Calculated properties

formula & space group & case & theory & remark & effective mass of electrons [m₀] \\
\hline
Ge6 Se3 Sn1 Te4 & R3m, #160 & (0001)-plane biaxial strain: +1.5% & r²SCAN+rVV10 & doubtful & 0.18 \\